LaLuS<sub>3</sub> (Pnma) / PBEsol / average volume per atom: 23.5 Å³ per atom
Rb<sub>2</sub>Se<sub>5</sub> (C2/m) / r2SCAN+D3(BJ) / electron effective mass m*: 0.56 m_e
C<sub>4</sub>H<sub>10</sub> (P2<sub>1</sub>/c) / GLLB-SC (remark: doubtful) / hole effective mass (harmonic mean over directions): 4.032 m_e
C<sub>4</sub>N<sub>4</sub>O<sub>4</sub>Sn (P2<sub>1</sub>/c) / B3LYP / calculated band gap E<sub>g</sub>: 5.86 eV
CsCaSbCl6 (P312), +1% biaxial strain in the (0001) plane / MACE-MPA-0 (machine-learned potential) / average volume per atom: 39.9 Å³ per atom
La3Pd4Hg4 (Immm) / SevenNet-0 (machine-learned potential) / E<sub>f</sub>: -0.62 eV atom⁻¹
TiNb<sub>4</sub> (I4/m) / r2SCAN / density of electronic states g(E) within roughly 0.2 eV on either side of the Fermi level: 1.504 states/eV per atom
SrSc<sub>2</sub>ZrO<sub>6</sub> (P4/mmm) / TM / average volume per atom: 12.7 Å³ per atom
Nb<sub>5</sub>MoSn<sub>2</sub> (P-4m2), biaxially strained by -3% in the (001) plane / r2SCAN / lattice parameter along the a axis: 5.098 Å / unit-cell edge length c: 5.392 Å / calculated density: 9.452 g/cc / nearest-neighbor distance averaged over all atoms: 2.630 Å / smallest first-neighbour distance of niobium: 2.480 Å / distance from niobium to the furthest atom in its first coordination sphere: 3.285 Å
ordered In<sub>0.25</sub>Ga<sub>0.25</sub>Al<sub>0.5</sub>Sb (R3m) / AM05 / average volume per atom: 30.8 Å³ per atom
ZrSi<sub>5</sub>C<sub>6</sub> (P-4m2) / HLE17 / electron effective mass m*: 1.07 m_e
Mo<sub>2</sub>AuSe<sub>4</sub> (Fd-3m), in the Cr<sub>2</sub>AuSe<sub>4</sub> lattice / HSE03 / calculated band gap E<sub>g</sub>: 0.00 eV
ordered LiLuPdSn<sub>0.5</sub>Si<sub>0.5</sub> (R3m), in the Li<sub>2</sub>Lu<sub>2</sub>Pd<sub>2</sub>SiGe lattice / mTASK / electron effective mass m*: 0.41 m_e
ordered Mg<sub>3</sub>Si<sub>0.5</sub>Ge<sub>1.5</sub> (Immm) / WC (remark: doubtful: it includes the strain energy of another functional's geometry) / E<sub>f</sub>: -0.16 eV atom⁻¹
Hf<sub>4</sub>B<sub>3</sub>C (Pm-3m) / HSE06 (remark: doubtful: it includes the strain energy of another functional's geometry) / E<sub>f</sub>: -0.56 eV atom⁻¹
Hf<sub>3</sub>Zr<sub>3</sub>AgSb<sub>2</sub> (P-62m) / r2SCAN / calculated density: 9.810 g/cc / nearest-neighbor distance averaged over all atoms: 2.867 Å / lattice parameter along the a axis: 7.748 Å / unit-cell edge length c: 3.778 Å / mean Ag-site bond distance (CN = 6): 2.714 Å